First-principles data

β-trisilicon tetranitride, Vac$_\text{N}$-Ge$_\text{Si}$ pair, nitrogen site having 3 silicon neighbours, mean distance 1.73 Å, excess of spin-up over spin-down worth 1 μB at charge 0 and 0 μB at charge -1, charge -1 relaxed to a metastable form
functional: DFT-r2SCAN
remark: this method missed its lab check
(0/-) thermodynamic transition level above the valence band edge: 2.43 eV
(0/-) thermodynamic transition level below the conduction band edge: 2.56 eV

2H-molybdenum(IV) selenide, H$_\text{Se}$ defect
functional: G₀W₀@r2SCAN + r2SCAN+rVV10 relaxation energies
remark: not converged with the cell's size; not checked against measurements
(+/0) thermodynamic transition level above the valence band edge: 0.34 eV

zincblende carborundum, Pt$_\text{i}$ defect
functional: DD-RSH-CAM
remark: a lower state may be missing; spin-orbit coupling matters here, and is left out; less sure for a partly filled d or f shell; this method missed its lab check
(2+/+) thermodynamic transition level above the valence band edge: 0.98 eV
(2+/+) thermodynamic transition level below the conduction band edge: 1.46 eV
(+/0) thermodynamic transition level above the valence band edge: 1.32 eV
(+/0) thermodynamic transition level below the conduction band edge: 1.12 eV

indium(III) nitride, Mg$_\text{i}$ defect
functional: r2SCAN with HSE06 band edges + a hydrogenic model with r2SCAN's band mass
remark: an unsure finite-size correction; a lower state may be missing; this method missed its lab check
(2+/+) thermodynamic transition level above the valence band edge: 0.66 eV
(2+/+) thermodynamic transition level below the conduction band edge: 0.02 eV
(+/0) thermodynamic transition level above the valence band edge: 0.67 eV
(+/0) thermodynamic transition level below the conduction band edge: 0.01 eV

B-Ta2O5 in C2/c, Ag on Ta's site
functional: DD-RSH-CAM
remark: less sure for a partly filled d or f shell
(3+/2+) thermodynamic transition level above the valence band edge: 1.95 eV
(3+/2+) thermodynamic transition level below the conduction band edge: 3.70 eV
(2+/2-) thermodynamic transition level above the valence band edge: 2.11 eV
(2+/2-) thermodynamic transition level below the conduction band edge: 3.54 eV
(2-/3-) thermodynamic transition level above the valence band edge: 2.29 eV
(2-/3-) thermodynamic transition level below the conduction band edge: 3.37 eV

quartz (silicon dioxide) in P3$_2$21, Re$_\text{Si}$ defect, total magnetization (μB): 1 for q = 0, 2 for q = -1, metastable minimum for q = -1
functional: DFT-r2SCAN
remark: this method missed its lab check
(0/-) thermodynamic transition level above the valence band edge: 5.00 eV
(0/-) thermodynamic transition level below the conduction band edge: 1.61 eV

α-aluminium oxide in R$\bar{3}$c, As$_\text{Al}$ defect, lowest-energy configuration for each charge state
functional: DFT-r2SCAN
remark: not checked against measurements
(2+/0) thermodynamic transition level above the valence band edge: 2.85 eV
∂(ε(+2/0) − E$_{VBM}$)/∂P: 20 meV/GPa
pressure derivative of the (+2/0) level depth below the conduction-band minimum: 30 meV/GPa

arsenic(III) selenide in C2/m, Sn$_\text{Se}$ defect, at the 4i position with 3 As nearest neighbours at 2.64 Å on average
functional: r2SCAN+rVV10 with HSE06 band edges
remark: this method missed its lab check
(0/2-) thermodynamic transition level above the valence band edge: 0.59 eV
(0/2-) thermodynamic transition level below the conduction band edge: 0.47 eV

In on Sn's site in free-standing monolayer 1T-SnS2
functional: rev-vdW-DF2
remark: one charge is never the lowest in HSE06 (negative U); such values missed their lab check
(+/0) thermodynamic transition level above the valence band edge: 0.39 eV
(+/0) thermodynamic transition level below the conduction band edge: 1.10 eV
(+1/0) charge transition level relative to the vacuum level: -6.56 eV
(0/-) thermodynamic transition level above the valence band edge: 0.49 eV
(0/-) thermodynamic transition level below the conduction band edge: 0.99 eV
(0/-1) charge transition level relative to the vacuum level: -6.46 eV

monoclinic ZrO2 in P21/c, Re on Zr's site, net spin 1 μB at charge -4 and 0 μB at charge -5
functional: HISS
remark: one charge is never the lowest (negative U); an unsure charge correction; this method missed its lab check
(4-/5-) thermodynamic transition level above the valence band edge: 5.66 eV
(4-/5-) thermodynamic transition level below the conduction band edge: 0.48 eV

O on As's site in free-standing monolayer arsenene (buckled honeycomb)
functional: dielectric-dependent range-separated hybrid r2SCAN
remark: such values missed their lab check
(+/0) thermodynamic transition level above the valence band edge: 0.38 eV
(+/0) thermodynamic transition level below the conduction band edge: 2.71 eV
(+1/0) charge transition level relative to the vacuum level: -5.92 eV
(0/-) thermodynamic transition level above the valence band edge: 2.19 eV
(0/-) thermodynamic transition level below the conduction band edge: 0.90 eV
(0/-1) charge transition level relative to the vacuum level: -4.11 eV

ordered Hf$_{0.5}$Zr$_{0.5}$O$_2$ in P2$_1$, As$_\text{O}$ defect, ordered alloy, Wyckoff position 2a, neighbors: 2 Zr + 1 Hf + 1 O, mean distance 2.21 Å
functional: G₀W₀@r2SCAN + r2SCAN relaxation energies
remark: the host's gap may be too narrow; not converged with the cell's size; not checked against measurements
(3+/+) thermodynamic transition level above the valence band edge: 2.65 eV

Ir interstitial in a-HfO$_2$, energetically preferred site of each cell, arithmetic mean over cells
functional: HSE06 on r2SCAN geometries
remark: not checked against measurements; a learned potential made the glass
(3+/+) thermodynamic transition level above the valence band edge: 2.40 eV
(+/-) thermodynamic transition level above the valence band edge: 3.68 eV

oxygen interstitial (O_i) in a-In-Ga-Zn-O with In:Ga:Zn = 2:1:2, site with a peroxide configuration at q = 0, one O bonded to two Zn (1.94, 1.95 Å), the other to Ga (1.90 Å) and Zn (2.10 Å)
functional: DFT-HSE06
remark: a learned potential made the glass; not checked against measurements, and a related check on crystals missed; one site in one model
(0/2-) thermodynamic transition level above the valence band edge: 1.61 eV

Cr substituting for Hf in free-standing monolayer 1T-HfS$_2$
functional: dielectric-dependent range-separated hybrid r2SCAN
remark: depends on the cell's size; the defect holds the carrier little better than the perfect sheet does; such values missed their lab check
(2+/+) thermodynamic transition level above the valence band edge: -0.07 eV
(2+/+) thermodynamic transition level below the conduction band edge: 3.12 eV
(+2/+1) charge transition level relative to the vacuum level: -7.56 eV

indium gallium zinc oxide in P2/m, N$_\text{O}$-N$_\text{O}$ pair, cations ordered, energetically most favourable configuration at each charge
functional: DD-r2SCAN
remark: the pair may not be bound; not checked against measurements
(-/2-) thermodynamic transition level above the valence band edge: 3.04 eV
∂(ε(-1/-2) − E$_{VBM}$)/∂P: -8 meV/GPa
pressure derivative of the (-1/-2) level depth below the conduction-band minimum: 31 meV/GPa

wurtzite GaN in P63mc, Ge on N's site, net spin 1 μB at charge 0 and 0 μB at charge -1
functional: HISS
remark: this method missed its lab check
(0/-) thermodynamic transition level above the valence band edge: 2.18 eV
(0/-) thermodynamic transition level below the conduction band edge: 1.87 eV

elemental silicon, Cr$_\text{i}$ defect
functional: DFT-HSE06
remark: a lower state may be missing; a less sure level; may be too deep; less sure for a partly filled d or f shell; this method missed its lab check
(+/0) thermodynamic transition level above the valence band edge: 1.03 eV
(+/0) thermodynamic transition level below the conduction band edge: 0.11 eV
measured: Si (Fd-3m): defect level above the valence band = 0.95 eV (for Cr, donor (0/+), interstitial), defect level below the conduction band = 0.22 eV (for Cr, donor 0/+, interstitial)

ferroelectric orthorhombic hafnium dioxide, Vac$_\text{O}$-Si$_\text{Hf}$ pair, lowest-energy configuration for each charge state
functional: DD-r2SCAN
remark: its two charges lie on unlike sites or axes; not checked against measurements
(2+/+) thermodynamic transition level above the valence band edge: 4.45 eV
∂(ε(+2/+1) − E$_{VBM}$)/∂P: -43 meV/GPa
pressure derivative of the (+2/+1) level depth below the conduction-band minimum: 55 meV/GPa

cubic boron monophosphide, W$_\text{B}$ defect
functional: r2SCAN with HSE06 band edges
remark: spin-orbit coupling matters here, and is left out; less sure for a partly filled d or f shell
(+/0) thermodynamic transition level above the valence band edge: 0.89 eV
(+/0) thermodynamic transition level below the conduction band edge: 1.07 eV
(0/-) thermodynamic transition level above the valence band edge: 1.52 eV
(0/-) thermodynamic transition level below the conduction band edge: 0.44 eV

free-standing 2H-phase WSe$_2$ monolayer with one Se atom replaced by CN
functional: dielectric-dependent range-separated hybrid r2SCAN
remark: such values missed their lab check
(+/0) thermodynamic transition level above the valence band edge: 1.02 eV
(+/0) thermodynamic transition level below the conduction band edge: 1.56 eV
(+1/0) charge transition level relative to the vacuum level: -4.75 eV
(0/-) thermodynamic transition level above the valence band edge: 1.94 eV
(0/-) thermodynamic transition level below the conduction band edge: 0.63 eV
(0/-1) charge transition level relative to the vacuum level: -3.82 eV

nitrogen substituting for oxygen in amorphous indium gallium zinc oxide (In:Ga:Zn = 1:2:1), former O site (originally 2 × Ga at 1.84/1.93 Å, 1 × In at 2.10 Å, 1 × Zn at 2.30 Å)
functional: DFT-HSE06
remark: a learned potential made the glass; not checked against measurements, and a related check on crystals missed; one site in one model
(+/-) thermodynamic transition level above the valence band edge: 1.61 eV

trigonal yttrium oxide fluoride, N$_\text{i}$ defect
functional: r2SCAN with HSE06 band edges
remark: a lower state may be missing; the guest may have taken a host atom's site; the host's gap may be too narrow
(-/3-) thermodynamic transition level above the valence band edge: 3.97 eV
(-/3-) thermodynamic transition level below the conduction band edge: 2.67 eV

hexagonal cadmium(II) sulfide, Ga$_\text{Cd}$ defect
functional: DD-RSH-CAM + a hydrogenic model with r2SCAN's band mass
remark: this method missed its lab check
(+/0) thermodynamic transition level above the valence band edge: 2.78 eV
(+/0) thermodynamic transition level below the conduction band edge: 0.03 eV
measured: CdS (P63mc): defect level below the conduction band = 33 meV (for Ga, donor, cation site), defect level below the conduction band = 33.1 meV, or 0.0331 eV (for Ga, donor, Cd site)

CH on Se's site in free-standing monolayer InSe
functional: rev-vdW-DF2
remark: such values missed their lab check
(+/0) thermodynamic transition level above the valence band edge: 0.01 eV
(+/0) thermodynamic transition level below the conduction band edge: 1.45 eV
(+1/0) charge transition level relative to the vacuum level: -6.14 eV
(0/-) thermodynamic transition level above the valence band edge: 0.51 eV
(0/-) thermodynamic transition level below the conduction band edge: 0.95 eV
(0/-1) charge transition level relative to the vacuum level: -5.64 eV

disilicon dinitride oxide in Cmc2$_1$, P$_\text{i}$ defect
functional: r2SCAN with HSE06 band edges
remark: a lower state may be missing; an unsure finite-size correction; the host's gap may be too narrow
(3+/2+) thermodynamic transition level above the valence band edge: 0.58 eV
(3+/2+) thermodynamic transition level below the conduction band edge: 6.04 eV
(2+/+) thermodynamic transition level above the valence band edge: 1.73 eV
(2+/+) thermodynamic transition level below the conduction band edge: 4.89 eV
(-/3-) thermodynamic transition level above the valence band edge: 5.65 eV
(-/3-) thermodynamic transition level below the conduction band edge: 0.96 eV

zincblende aluminium phosphide in F$\bar{4}$3m, B$_\text{P}$ defect
functional: DFT-HSE06
(0/-) thermodynamic transition level above the valence band edge: 0.68 eV
(0/-) thermodynamic transition level below the conduction band edge: 1.61 eV
(-/2-) thermodynamic transition level above the valence band edge: 1.34 eV
(-/2-) thermodynamic transition level below the conduction band edge: 0.95 eV

Ir interstitial in a-Si$_3$N$_4$, energetically preferred site of each cell, arithmetic mean over cells
functional: HSE06 on r2SCAN geometries
remark: not checked against measurements; a learned potential made the glass; the guest binds to a flaw of the glass in some cells; charge or spin leaves the guest in some cells; an electronic state is unsure
(3+/2+) thermodynamic transition level above the valence band edge: 0.71 eV

free-standing ML β-ZrNCl containing one Cl_Zr point defect
functional: dielectric-dependent range-separated hybrid r2SCAN
remark: the same atoms are lower as another defect; such values missed their lab check
(+/0) thermodynamic transition level above the valence band edge: 1.22 eV
(+/0) thermodynamic transition level below the conduction band edge: 2.66 eV
(+1/0) charge transition level relative to the vacuum level: -6.75 eV
(0/-) thermodynamic transition level above the valence band edge: 1.66 eV
(0/-) thermodynamic transition level below the conduction band edge: 2.23 eV
(0/-1) charge transition level relative to the vacuum level: -6.31 eV

aluminium nitride, Si$_\text{N}$ defect, total magnetization (μB): 0 for q = +5, 1 for q = +4, metastable minimum for q = +4
functional: HISS
remark: the same atoms are lower as another defect; it has rearranged away from the named sites; one charge is never the lowest (negative U); an unsure charge correction; this method missed its lab check
(5+/4+) thermodynamic transition level above the valence band edge: 2.52 eV
(5+/4+) thermodynamic transition level below the conduction band edge: 4.10 eV

wurtzite beryllia, Mo$_\text{i}$ defect
functional: DD-RSH-CAM
remark: a lower state may be missing; less sure for a partly filled d or f shell; the host's gap may be too wide; this method missed its lab check
(0/4-) thermodynamic transition level above the valence band edge: 9.65 eV
(0/4-) thermodynamic transition level below the conduction band edge: 2.02 eV

S on N's site in free-standing monolayer h-BN
functional: r2SCAN+rVV10+SOC
remark: such values missed their lab check
(+/0) thermodynamic transition level above the valence band edge: 2.69 eV
(+1/0) charge transition level relative to the vacuum level: -3.35 eV
(0/-) thermodynamic transition level above the valence band edge: 4.30 eV
(0/-1) charge transition level relative to the vacuum level: -1.74 eV